Computed values

We ran vdW-DF-cx on Sr₂ZrN₂ (space group P3̄m1) and found that its net magnetic moment is 0.00 μB per atom.

We ran r²SCAN+D4 on SiIF₅ (space group Cm) and found that its net magnetic moment is 0.00 μB per atom.